Simulation summary

DFT (r2SCAN) run on Ca1 Co1 Pt5 Sb1 (P4/mmm), (112)-oriented surface (remark: on (112), O next to Ca and Pt, H to Pt) finished: r2SCAN final-state (FS) energy of H2O split into neighbouring adsorbates = -1.06 eV